formula; space group; method; magnetization M [Bohr magnetons per atom]
CoNbO4; C2/m; r²SCAN; 0.00
Ga2LiPd; Fm-3m; GGA-PBE; 0.00
Be6Fe2O9; Cm; r2SCAN+U; 0.00
Cs2I3; P4/mmm; r2SCAN+rVV10; 0.00